Simulation summary

When CaIr2C2 in Fddd is calculated with DFT-HSE06, the volume per atom is 13.8 Å^3/atom. When RaSrMgMoO6 in F-43m is calculated with DFT-r2SCAN, the lowest zone-centre optic mode frequency (negative when imaginary) is 51.91 cm-1, the mean clamped-ion dielectric constant is 4.473, the static refractive index n(0) averaged over directions is 2.115 and the linear birefringence (e-ray index minus o-ray index) is 0.000.